{"formula": "Ga_Si defect near the interface of Si₃N₄ with the polar faces of Al₀.₂₅Ga₀.₇₅N", "case": "interface 1, a-Si₃N₄ on the metal face of Al₀.₂₅Ga₀.₇₅N(0001), 4.0 Å into the Si₃N₄, site coordinated by 4 N", "xc": "HSE", "remark": "one site in one model; a metastable level; the glass itself may hold the carrier; this method missed its lab check", "Franck–Condon (vertical) charge transition level, 0 → -1, above the Al₀.₂₅Ga₀.₇₅N valence band edge [eV]": 1.80, "energy gained by relaxing the defect in charge state -1 from the geometry of charge state 0 [eV]": 0.81, "total mass-weighted displacement, 0/-1 [amu^½ Å]": 1.7}